Computed values

crystal & space group & case & theory & remark & result \\
\hline
Pb$_4$SnSTe$_4$ & Cm & - & r2SCAN & doubtful & directionally averaged hole effective mass (harmonic mean) 0.096 m_0 \\
MoTe$_2$ & P-6m2 & atomically thin sheet, 2 layers thick & r2SCAN+rVV10 & - & directionally averaged hole effective mass (harmonic mean) 0.629 m_0 \\
CsRbLi2Mo2O8 & P3 & - & LDA & doubtful & directionally averaged hole effective mass (harmonic mean) 5.580 m_0 \\
Sn$_2$GeSiO$_8$ & P2/m & - & PBEsol & - & directionally averaged hole effective mass (harmonic mean) 1.378 m_0; modulus of rigidity (Hill average) 115.3 GPa; VRH-averaged elastic modulus E 295.4 GPa; maximum phonon frequency at Γ (simulation cell) 835.2 cm-1; polycrystalline Poisson's ratio ν (Hill average) 0.281; polycrystalline P-wave velocity 7.794 km/s \\
Hf$_2$TiSnS$_8$ & C2/m & - & r2SCAN+D3(BJ) & - & directionally averaged hole effective mass (harmonic mean) 0.888 m_0 \\
NaCaP & F-43m & - & r2SCAN & doubtful & directionally averaged hole effective mass (harmonic mean) 3.264 m_0 \\
Mg2ZnCd3Se4Te2 & Cm & - & PBEsol & - & directionally averaged hole effective mass (harmonic mean) 0.282 m_0; alloy formation enthalpy from the Cmc21 parent compounds MgZn$_2$Se$_2$Te and MgCd$_2$Se$_2$Te -0.823 meV/atom \\
Li$_6$SnSi$_2$F$_{18}$ & P3 & - & HSE06 & doubtful & directionally averaged hole effective mass (harmonic mean) 6.869 m_0 \\
RhAsTe & Pca21 & - & BEEF-vdW & - & directionally averaged hole effective mass (harmonic mean) 0.271 m_0 \\
NaGaSe$_2$ & I-42d & - & HSE06 & - & directionally averaged hole effective mass (harmonic mean) 0.531 m_0 \\
InSe & - & atomically thin sheet & rSCAN & doubtful & directionally averaged hole effective mass (harmonic mean) 3.800 m_0 \\
GaAl$_4$As$_5$ & I-4m2 & - & r2SCAN+D4 & - & directionally averaged hole effective mass (harmonic mean) 0.244 m_0 \\
trigonal ULi$_2$Br$_6$ & P$\bar{3}$1c, trigonal & isolated sheet, thickness of 2 layers & LDA+U & not the ground state; doubtful & directionally averaged hole effective mass (harmonic mean) 2.486 m_0 \\
Al5N3As2 & C2 & - & LDA & - & directionally averaged hole effective mass (harmonic mean) 1.157 m_0 \\
MgZnSi$_2$P$_4$ & I-4 & - & HSE06 & - & directionally averaged hole effective mass (harmonic mean) 0.333 m_0 \\
SrCdAsI & R-3m & atomically thin sheet, 1L & optB88-vdW & - & directionally averaged hole effective mass (harmonic mean) 0.217 m_0 \\
MgAl$_2$GeO$_6$ & C2/c & - & LDA & - & directionally averaged hole effective mass (harmonic mean) 1.501 m_0 \\
AlIn$_3$PAsSb$_2$ & Amm2 & - & r2SCAN & doubtful: the gap is so narrow that the bands may be inverted & directionally averaged hole effective mass (harmonic mean) 0.066 m_0 \\
GaTaO4 & I41md & - & PBEsol & - & directionally averaged hole effective mass (harmonic mean) 1.949 m_0; modulus of rigidity (Hill average) 100.5 GPa; VRH-averaged elastic modulus E 261.9 GPa; single-crystal elastic constant C11 431.8 GPa; single-crystal elastic constant C12 48.31 GPa \\
Ti$_2$Pt$_2$InBi & I-42d & - & PBEsol & - & directionally averaged hole effective mass (harmonic mean) 0.736 m_0; modulus of rigidity (Hill average) 48.17 GPa; VRH-averaged elastic modulus E 129.3 GPa; single-crystal elastic constant C11 192.1 GPa; single-crystal elastic constant C12 109.8 GPa \\
Al$_2$PN & Cm & - & PBEsol & doubtful & directionally averaged hole effective mass (harmonic mean) 0.669 m_0 \\
SiGeS4 & I41/a & - & rev-vdW-DF2 & - & directionally averaged hole effective mass (harmonic mean) 0.965 m_0; modulus of rigidity (Hill average) 18.71 GPa; VRH-averaged elastic modulus E 47.44 GPa; maximum phonon frequency at Γ (simulation cell) 572.6 cm-1; alloy formation enthalpy from the P42/nmc parent compounds GeS$_2$ and SiS$_2$ -3.526 meV/atom; polycrystalline Poisson's ratio ν (Hill average) 0.268 \\
Pb5MgTeSe3S2 & I4mm & - & r2SCAN & - & directionally averaged hole effective mass (harmonic mean) 0.146 m_0 \\
NaSrAs & F-43m & - & PBEsol & doubtful & directionally averaged hole effective mass (harmonic mean) 1.121 m_0 \\